| Crystal | Symmetry | Case | Functional | Remark | Result |
|---|---|---|---|---|---|
| HfSnGe2O8 | #44 | neutral point defect Hf_Ge (site 1 of 2), 36-atom cell, from the pure elements | TPSS | doubtful: it includes the strain energy of another functional's geometry | ΔEf -5.42 eV |
| Sc3RuPt2 | - | (10-10) film, about 12 Å thick ({211} on the underlying cubic axes), with Pd for the outermost Pt | rVV10 | - | E_vac − EF 3.68 eV |
| B11 TiAg | - | - | HISS | doubtful | DOS near EF (about ±0.2 eV) 0.241 states/eV per atom; ⟨vF⟩ 6.699 10⁵ m/s |
| Ni5Au | #65 | - | PBEsol+DMFT | - | maximum dynamically screened moment of a d shell in the paramagnetic state 0.356 μ_B; largest instantaneous d-shell magnetic moment 1.034 μ_B; quasiparticle mass enhancement 1/Z 2.433 |
| Mg5Ni | #189 | - | LDA | - | DOS near EF (about ±0.4 eV) 0.432 states/eV per atom |
| Sc2Ag2SnS6 | #12 | neutral point defect Ag_Sc, 33-atom cell | PBEsol | - | calculated E_LUMO − E_HOMO 0.000 eV |
| MnAgAl2 | P4/mmm | (110) surface, 9.8 Å film | PBEsol | - | largest on-site spin moment 2.900 μ_B |
| CaMg5Ga2 | Immm | (100) surface, 10.1 Å film | BLYP | doubtful | DOS near EF (about ±0.2 eV) 0.410 states/eV per atom |
| NaCuHgGeS4 | #5 | - | PBEsol | - | volume per atom 21.9 A^3/atom |
| BaH2O7Br2 | #15 | point defect I_Br, 1 in 4 | HSE06 | - | unit-cell parameter a 13.12 angstrom; b 8.134 angstrom; lattice parameter c 9.025 angstrom; ⟨dNN⟩ (dopant site, 3-fold coordination) 1.796 angstrom; volumetric strain based on volume per atom 1.242 % |
| Nb2Co2Cu | #127 | - | HSE06 | - | DOS near EF (about ±0.4 eV) 0.490 states/eV per atom |
| Ta5Mo (110) surface | #123 | 4.6 Å film | HISS | - | DOS near EF (about ±0.2 eV) 0.986 states/eV per atom |